Computed values

[hybrid DFT (HSE06)] CsYIn2I4Br2 in No. 1 (remark: doubtful: it includes the strain energy of another functional's geometry): ΔH_mix relative to CsYIn2Br6 (R3) and CsYIn2I6 (R3) = -2.454 meV atom⁻¹